The recoil ejection of Cl from the surface of bare p(2×2) buckled-dimer (100) surface of germanium modified by adding 1.6 chlorine atoms per square nanometer (Cl knocked outward at 0° to the surface normal, no atom higher, 1 Cl-Ge bond to the substrate, 1.28 nm² supercell at 0 K) was studied in HSE06 on r2SCAN geometries (remark: the same calculation in r2SCAN missed its lab check on differences between elements' cohesive energies), where its frozen-atom removal energy (to take neutral Cl far away with every atom frozen) equals 3.62 eV.
Within RPBE on r2SCAN geometries, the recoil ejection of Ga from the surface of a-InGaZnO4 with OH (reconstructed) (Ga recoil perpendicular to and away from the surface, site 1.74 Å below the outermost atom, 4 Ga–O surface bonds, cell area 1.16 nm², 0 K) (remark: not checked against measurements; a learned potential made the glass) is found to have a frozen-atom removal energy (to take neutral Ga far away with every atom frozen) of 10.07 eV.
The recoil ejection of SiBr3 from the surface of bare p(2×2) buckled-dimer (100) surface of silicon modified by adding 10.2 bromine atoms per square nanometer (SiBr3 with 1 Si-Si bond to the surface given a translational kick straight out along the normal, its Si starting 1.15 Å under the highest atom, in a 1.18 nm² cell at 0 K) was studied in DFT (r2SCAN) (remark: this method missed its lab check on differences between elements' cohesive energies), where its frozen-atom removal energy (to take neutral SiBr3 far away with every atom frozen) equals 2.31 eV.
The recoil ejection of O from the surface of reconstructed amorphous HfO2 with F (O recoil perpendicular to and away from the surface, site 3.15 Å below the outermost atom, 3 O–Hf surface bonds, cell area 1.19 nm², 0 K) was studied in HSE06 on r2SCAN geometries (remark: not checked against measurements; a learned potential made the glass), where its frozen-atom removal energy (to take neutral O far away with every atom frozen) equals 9.27 eV.
The recoil ejection of AlO from the surface of aluminum (110) (clean starting surface, added oxygen coverage 1.1 nm⁻²) (kick along the outward normal to the group AlO as a whole with ligands that it shared with its neighbours, which has 6 Al-Al and 2 O-Al bonds to the surface and whose Al lies 0.43 Å below the highest atom, 0.90 nm² cell at 0 K) was studied in DFT (r2SCAN) (remark: this method missed its lab check on differences between elements' cohesive energies), where its frozen-atom removal energy (to take neutral AlO far away with every atom frozen) equals 5.88 eV.
Within DFT (r2SCAN), the recoil ejection of O from the surface of rearranged form of fluorinated β-Ga2O3(010), with terminal F and bridging F (kick along the outward normal to the O atom, which has 3 O-Ga bonds to the surface and lies 1.75 Å below the highest atom, 1.37 nm² cell at 0 K) (remark: not checked against measurements) is found to have a frozen-atom removal energy (to take neutral O far away with every atom frozen) of 7.98 eV.
Within DFT (r2SCAN), the recoil ejection of NH2 from the surface of GaN(10-10), with one NH2 on each top Ga and one H on each top N (kick along the outward normal to the group NH2 as a whole, which has 1 N-Ga bond to the surface and whose N lies 0.73 Å below the highest atom, 0.99 nm² cell at 0 K) (remark: not checked against measurements) is found to have a frozen-atom removal energy (to take neutral NH2 far away with every atom frozen) of 3.87 eV.
Within r2SCAN+rVV10 on r2SCAN geometries, the recoil ejection of Cl from the surface of chlorinated rutile TiO2(110), with 2.6 terminal Cl and 2.6 bridging Cl per nm² (Cl knocked outward at 0° to the surface normal, no atom higher, 1 Cl-Ti bond to the substrate, 1.15 nm² supercell at 0 K) (remark: not checked against measurements) is found to have a frozen-atom removal energy (to take neutral Cl far away with every atom frozen) of 4.29 eV.
The recoil ejection of TiH from the surface of initially clean TiN(100) surface with H added to a coverage of 5.6 × 10¹⁴ cm⁻² (Ti at z_top − 2.19 Å (z_top = highest atom), TiH kicked as one unit along the outward normal, bonded to the surface via 4 Ti-N and 1 Ti-H, A = 0.71 nm², T = 0 K) was studied in r2SCAN+rVV10 on r2SCAN geometries (remark: not checked against measurements), where its frozen-atom removal energy (to take neutral TiH far away with every atom frozen) equals 8.13 eV.
The recoil ejection of F from the surface of rearranged form of amorphous Al2O3 with OH, then modified (added HF: 0.9 per nm²) (kick along the outward normal to the F atom, which has 1 F-Al bond to the surface and lies 0.72 Å below the highest atom, 1.11 nm² cell at 0 K) was studied in r2SCAN+rVV10 on r2SCAN geometries (remark: not checked against measurements; a learned potential made the glass), where its frozen-atom removal energy (to take neutral F far away with every atom frozen) equals 7.18 eV.
The recoil ejection of H2O from the surface of 9.7 nm⁻² geminal-silanol α-quartz SiO2(0001) modified by 1.4 nm⁻² HF (outward-normal kick to the whole H2O, not covalently bound to the surface, H topmost, 1.44 nm² surface cell at 0 K) was studied in RPBE on r2SCAN geometries (remark: not checked against measurements), where its frozen-atom removal energy (to take neutral H2O far away with every atom frozen) equals 0.43 eV.
The recoil ejection of SiH from the surface of Si0.5Ge0.5(100)-(2×1) with one H per dimer atom plus 3.3 additional O per nm² (Si at z_top − 1.36 Å (z_top = highest atom), SiH kicked as one unit along the outward normal, bonded to the surface via 1 Si-Ge and 2 Si-O, A = 1.22 nm², T = 0 K) was studied in HSE06 on r2SCAN geometries (remark: not checked against measurements), where its frozen-atom removal energy (to take neutral SiH far away with every atom frozen) equals 11.23 eV.